DFT results

Q: What does r²SCAN-D4//rev-vdW-DF2 give for gaseous YbC10H12N in the saturated vapor over solid Yb2(C5H5)4(NH2)2 (molecular crystal, space group I222) (remark: the same calculation in rev-vdW-DF2 missed its lab check on differences between like compounds; melting and decomposition are ignored; this method overstates metal-organics' vapor pressures, on average over tenfold)?
A: The mole fraction at T(P_vap = 1 Torr) is 8.6e-08.

Task: estimate the rev-vdW-DF2 result for gaseous Zn4(C5H9O2)4(Et)4 in the saturated vapor over solid Zn4(C5H9O2)4(Et)4 (C5H9O2 has SMILES [O-]CC1CCCO1) (crystal of discrete molecules packed in I41/a, 2 f.u. in the primitive cell) (remark: this method missed its lab check on differences between like compounds; melting and decomposition are ignored; this method overstates metal-organics' vapor pressures, on average over tenfold; this functional's sublimation energies depend on the pseudopotentials).
Answer: mole fraction at T(P_vap = 1 Torr) 0.0023

Q: What does r²SCAN-D4//rev-vdW-DF2 give for gaseous PtCCl2O in the saturated vapor over solid Pt2(CO)2Cl4 (crystal of discrete molecules packed in P42/m, 2 f.u. in the primitive cell) (remark: the same calculation in rev-vdW-DF2 missed its lab check on differences between like compounds; melting and decomposition are ignored; this method overstates metal-organics' vapor pressures, on average over tenfold)?
A: The mole fraction at T(P_vap = 1 Torr) is 5.5e-17.

Q: What does rev-vdW-DF2 give for gaseous GaC9H23N2O in the saturated vapor over solid Ga2(C7H17N2O)2(Me)4 (C7H17N2O has SMILES CN(C)CC([O-])CN(C)C) (molecular crystal, sp. gr. P-1, primitive cell with 1 formula unit, packing borrowed from the In analogue (hypothetical), fully ordered model of a disordered crystal) (remark: this method missed its lab check on differences between like compounds; melting and decomposition are ignored; this method overstates metal-organics' vapor pressures, on average over tenfold; this functional's sublimation energies depend on the pseudopotentials)?
A: The mole fraction at T(P_vap = 1 Torr) is 1.

Q: What does r²SCAN+rVV10//rev-vdW-DF2 give for gaseous AgC10H19N2 in the saturated vapor over solid Ag2(C10H19N2)2 (C10H19N2 has SMILES CC(C)(C)N=C1CCC(C)(C)[N-]1) (crystal of discrete molecules packed in P21/c, 2 f.u. in the primitive cell) (remark: the same calculation in rev-vdW-DF2 missed its lab check on differences between like compounds; melting and decomposition are ignored; a very soft mode may overstate the entropy and pressure)?
A: The mole fraction at T(P_vap = 1 Torr) is 5.4e-11.